{"formula": "gas-phase DEA reaction InCl₂(OH) + e⁻ → InCl(OH)⁻ + Cl", "xc": "B2GP-PLYP-D3(BJ)//ωB97X-D3(BJ)", "remark": "not checked against measurements", "thermochemical threshold at 0 K [eV]": 0.68}